Simulation summary

| formula | space group | system | functional | result |
|---|---|---|---|---|
| InNiRuZr | F-43m | - | DFT-LDA | mean density of states in a window of roughly ±0.2 eV centred on EF 0.721 states/eV per atom; ⟨vF⟩ 3.648 10⁵ m/s |
| CoHf5 | P4/mmm | - | HSE06 hybrid DFT | volume per atom 20.2 A^3/atom |
| Nb2PbBaO6 | Fm-3m | under 7.5 GPa pressure | PBEsol+DMFT | calculated bandgap energy 0.00 eV |
| Zr2HfSe3S3 | P1 | - | r²SCAN+D3(BJ) | formation energy from the elements -1.73 eV atom⁻¹ |
| Y4GaInSb6 | Cm | - | HISS | calculated bandgap energy 0.00 eV |
| scheelite WCaO4 | - | uniaxially strained by +1.5% along [001] | HSE06 hybrid DFT | lowest ω_opt(Γ) (< 0 if imaginary) 81.68 cm^-1 |
| IrLaBa | P3m1 | - | TPSS | volume per atom 38.1 A^3/atom |
| VAuO3 | Cm | - | r2SCAN meta-GGA | formation energy from the elements -1.65 eV atom⁻¹ |